Calculated properties

In9AlGa2N12 (P31m) | PET-OMat-S (machine-learned potential) | cell volume per atom: 14.9 A^3/atom
Ir4Pd2ZnCuB4 (P1) | PET-MAD-S 1.6 (machine-learned potential) | cell volume per atom: 12.2 A^3/atom
cubic rubidium tetrahydridoborate (F-43m) | PBEsol | cell volume per atom: 13.1 A^3/atom
MgAlPO5 (P21/c) | r2SCAN | cell volume per atom: 12.4 A^3/atom